Computed values

According to r²SCAN+rVV10, the reaction 1/2 F2(g) → F(surface) on initially bare Ag(111), after adsorbing 3.5 F per nm² (0.86 nm² cell) (remark: this method missed its lab check) has a ΔEr averaged over coverage from 0 to this value of -2.90 eV and an average reaction energy from 1.2 per nm² to this coverage of -2.88 eV.